Calculated properties

When LaF2Cl (R-3m) is calculated with r2SCAN+D3(BJ), the lowest ω$_{opt}$(Γ) (< 0 if imaginary) is 53.63 cm-1.

When Zr$_4$In$_3$ (P6/mmm) is calculated with MACE-MPA-0 (machine-learned potential), the lowest ω$_{opt}$(Γ) (< 0 if imaginary) is 77.86 cm-1.

We ran PBEsol on LaPdMnGe$_2$ (I$\bar{4}$m2) (under an applied pressure of 10 GPa) and found that its lowest ω$_{opt}$(Γ) (< 0 if imaginary) is 90.42 cm-1.

When Zr$_3$PtSe$_8$ (P$\bar{3}$m1) (under an applied pressure of 6 GPa) is calculated with GFN1-xTB (tight binding) (remark: doubtful: it relaxed to a cell whose proportions differ from the given one's by over 8%), the lowest ω$_{opt}$(Γ) (< 0 if imaginary) is 14.35 cm-1.

When Ti$_4$AuSnC$_2$ (P$\bar{6}$m2) is calculated with PET-OMAD-S (machine-learned potential), the lowest ω$_{opt}$(Γ) (< 0 if imaginary) is 62.52 cm-1.

We ran AM05 on merenskyite (PdTe$_2$) (under uniaxial strain of -2.25% in the [0001] direction, other dimensions fixed) and found that its lowest ω$_{opt}$(Γ) (< 0 if imaginary) is 80.52 cm-1.

When H$_4$SnNCl$_3$ (R3) is calculated with MACE-MPA-0+D3(BJ) (machine-learned potential), the lowest ω$_{opt}$(Γ) (< 0 if imaginary) is 52.39 cm-1.

As measured, unstrained GaSb (cubic, F-43m) has a thermal conductivity of 0.33 W/(cm K) (300 K). When GaSb (-1.5% equibiaxial strain in (110)) is calculated with PBEsol, the lowest ω$_{opt}$(Γ) (< 0 if imaginary) is 223.1 cm-1, the isotropic average of the lattice thermal conductivity tensor at 300 K is 31.77 W/mK and the isotopically pure lattice thermal conductivity κ$_{pure}$ at 300 K, averaged over x, y and z is 32.68 W/mK.